rev-vdW-DF2 run on NO adsorbed on θ-TaN(0001) terminated by a complete layer of NH at the sites of the next N, molecular adsorption, coverage 1.12 nm⁻² (remark: an idealized termination; a bond of the surface opens) finished: shortest bond from adsorbate N to surface N = 1.34 Å